Simulation summary

hexagonal Mg7Pb (P-6m2) was studied in MACE-MPA-0 (machine-learned potential) (remark: without LO-TO splitting), where its highest-frequency Γ mode without LO–TO splitting equals 216 cm-1.
Within HSE, trigonal Fe2In3 (P-3m1) ((0001) plane strained biaxially by +2%, remaining dimensions unchanged) is found to have a magnetic moment per atom of 1.08 μB/atom.